DFT results

[optB88-vdW//rev-vdW-DF2] the reaction HCOOH* → CHOH* + O* on Ir(211) precovered with 1.6 acac per nm², 1.82 nm² cell, acac: acetylacetonate (remark: the same calculation in rev-vdW-DF2 missed its lab check on clean surfaces' barriers; the layer has a lower arrangement that the search missed; counts from the reactant's rearranged layer; the top may be too high, as its layer is in a higher form than the reactant's; the search may have missed a lower arrangement of the layer; any barrier to entering the layer is left out): energy of the transition state relative to the gas-phase reactant = -0.32 eV
[RPBE//rev-vdW-DF2] reaction Ni(Me-amd)2* → Ni(Me-amd)* + Me-amd* on Al/Ni-terminated NiAl(110) precovered with 21.9 Ni per nm², 1.64 nm² cell, Me-amd: N,N'-dimethylacetamidinate (remark: may include the slab's own magnetism; DFT didn't follow the whole path): energy of the transition state relative to the gas-phase reactant = -1.85 eV
[rev-vdW-DF2] dissociation of adsorbed MoCl4 into adsorbed MoCl3 and adsorbed Cl on the Si-terminated (110) surface of Mo3Si precovered with 7.4 Cl per nm², surface cell area 1.35 nm² (remark: this method missed its lab check on clean surfaces' barriers; the layer rearranges into a higher form than its reference, and a lower one may exist; any barrier to entering the layer is left out): energy of the transition state relative to the gas-phase reactant = -0.41 eV
[RPBE//rev-vdW-DF2] reaction Rh(MeCp)(chd)* → Rh(MeCp)* + chd* on Rh(211) precovered with 1.7 (MeCp) per nm², 1.78 nm² cell, chd: 1,3-cyclohexadiene (remark: the layer has a lower arrangement that the search missed; DFT didn't follow the whole path): energy of the transition state relative to the gas-phase reactant = 2.69 eV
[optB88-vdW//rev-vdW-DF2] dissociation of adsorbed Si2Cl6 into adsorbed SiCl2SiCl3 and adsorbed Cl on the Si-terminated (10-12) surface of NbSi2 precovered with 7.8 Cl per nm², surface cell area 1.53 nm² (remark: the same calculation in rev-vdW-DF2 missed its lab check on clean surfaces' barriers; the surface itself rearranges; counts from the reactant's rearranged layer; only an estimate, as no saddle converged): energy of the transition state relative to the gas-phase reactant = 1.61 eV
[rev-vdW-DF2] HCOOH(ads) → COOH(ads) + H(ads) on Ru(0001) with 1.3 nm⁻² of preadsorbed 2,3-dimethylbutadiene, 1.59 nm² cell, dmbd: 2,3-dimethylbutadiene (remark: this method missed its lab check on clean surfaces' barriers; any barrier to entering the layer is left out): energy of the transition state relative to the gas-phase reactant = -0.54 eV
[rev-vdW-DF2] adsorbed (CH3)2NNH2 splitting into adsorbed N(CH3)2 and NH2 on Mo(110) predosed with 2.3 (Cp) per nm², surface cell area 1.75 nm² (remark: this method missed its lab check on clean surfaces' barriers; any barrier to entering the layer is left out): energy of the transition state relative to the gas-phase reactant = -0.93 eV
[RPBE//rev-vdW-DF2] reaction Si2Cl6* → SiCl2SiCl3* + Cl* on Ni-terminated δ-Ni2Si(100) (axes b < a < c) precovered with 3.8 Cl per nm², surface cell area 1.05 nm² (remark: the layer rearranges into a higher form than its reference, and a lower one may exist; any barrier to entering the layer is left out; DFT didn't follow the whole path): energy of the transition state relative to the gas-phase reactant = 1.34 eV
[RPBE//rev-vdW-DF2] reaction Cu(Me-amd)* → Cu(CH3NC(CH3)NCH2)* + H* on Al-terminated θ-CuAl2(001) precovered with 21.9 Cu per nm², 1.46 nm² cell, Me-amd: N,N'-dimethylacetamidinate (remark: the layer has a lower arrangement that the search missed; the surface itself rearranges; counts from the reactant's rearranged layer; the top may be too high, as its layer is in a higher form than the reactant's; the layer is metastable): energy of the transition state relative to the gas-phase reactant = -1.25 eV
[RPBE//rev-vdW-DF2] reaction Mo(N(CH3)2)4* → Mo(N(CH3)2)3* + N(CH3)2* on Si-terminated tetragonal MoSi2(112) precovered with 3.6 N(CH3)2 per nm², surface cell area 1.65 nm²: energy of the transition state relative to the gas-phase reactant = 3.47 eV
[r2SCAN+rVV10//rev-vdW-DF2] the reaction Al(CH3)2Cl* → Al(CH3)2* + Cl* on Al-terminated Al3Ti(110) precovered with 10.0 Cl per nm², 1.4 nm² cell (remark: the same calculation in rev-vdW-DF2 missed its lab check on clean surfaces' barriers; the surface itself rearranges; counts from the reactant's rearranged layer; may include a further rebuilding of the surface): energy of the transition state relative to the gas-phase reactant = 2.64 eV
[r2SCAN+rVV10//rev-vdW-DF2] reaction NiCp(NO)* → Ni(NO)* + (Cp)* on Ni/Si-terminated NiSi(111) precovered with 2.6 Si per nm², surface cell area 1.16 nm² (remark: the same calculation in rev-vdW-DF2 missed its lab check on clean surfaces' barriers; the path may rise further; only an estimate, as no saddle converged): energy of the transition state relative to the gas-phase reactant = -1.19 eV
[r2SCAN+rVV10//rev-vdW-DF2] the reaction AlH(CH3)2* → Al(CH3)2* + H* on Al/Co-terminated CoAl(110) precovered with 6.6 CH3 per nm², 0.91 nm² cell (remark: the same calculation in rev-vdW-DF2 missed its lab check on clean surfaces' barriers; the slab's lower magnetic state isn't used): energy of the transition state relative to the gas-phase reactant = -1.88 eV, energy of the transition state less that on the clean surface, both relative to the gas = 0.94 eV
[RPBE//rev-vdW-DF2] reaction SiH3Cl* → SiH3* + Cl* on Si-terminated C54-TiSi2(111) precovered with 3.9 (Cp) per nm², surface cell area 1.82 nm² (remark: the layer has a lower arrangement that the search missed; the surface itself rearranges; DFT didn't follow the whole path): energy of the transition state relative to the gas-phase reactant = 1.73 eV
[RPBE//rev-vdW-DF2] the reaction Al(CH3)2Cl* → Al(CH3)2* + Cl* on Al/Ir-terminated IrAl(110) precovered with 3.9 Al per nm², 1.02 nm² cell: energy of the transition state relative to the gas-phase reactant = -1.01 eV
[optB88-vdW//rev-vdW-DF2] reaction Sc(acac)3* → Sc(acac)2* + acac* on Al/Sc-terminated Al3Sc(111) precovered with 15.3 Al per nm², 2.03 nm² cell, acac: acetylacetonate (remark: the same calculation in rev-vdW-DF2 missed its lab check on clean surfaces' barriers; the barrier may be far too high, as the path may not begin at the reactant's lowest pose; the surface itself rearranges; DFT didn't follow the whole path): energy of the transition state relative to the gas-phase reactant = -1.77 eV
[optB88-vdW//rev-vdW-DF2] reaction EtCpH* → (EtCp)* + H* on Si-terminated NiSi2(111) precovered with 13.0 Si per nm², 1.15 nm² cell, EtCpH: 1-ethylcyclopentadiene (remark: the same calculation in rev-vdW-DF2 missed its lab check on clean surfaces' barriers; the barrier may be too high, as the path starts above the reactants' lowest state; the surface itself rearranges): energy of the transition state relative to the gas-phase reactant = -0.40 eV, energy of the transition state less that on the clean surface, both relative to the gas = 0.03 eV
[RPBE//rev-vdW-DF2] elementary step TaF5* → TaF4* + F* on Al3Ta(110) (Al termination) with C2H5 pre-adsorbed at 5.0 per nm², surface cell area 1.4 nm² (remark: the layer rearranges into a higher form than its reference, and a lower one may exist): energy of the transition state relative to the gas-phase reactant = 1.42 eV, energy of the transition state less that on the clean surface, both relative to the gas = 2.23 eV
[RPBE//rev-vdW-DF2] reaction AlCpI2* → AlI2* + (Cp)* on Al-terminated Ni2Al3(10-11): energy of the transition state relative to the gas-phase reactant = -0.66 eV
[optB88-vdW//rev-vdW-DF2] Co(CH2CHCH2)(CO)3* dissociation to Co(CH2CHCH2)(CO)2* and CO* on the Si-terminated CoSi2(111) surface at a precoverage of 8.1 H nm⁻², surface cell area 1.49 nm² (remark: the same calculation in rev-vdW-DF2 missed its lab check on clean surfaces' barriers; the layer has a lower arrangement that the search missed; any barrier to entering the layer is left out): energy of the transition state relative to the gas-phase reactant = -1.31 eV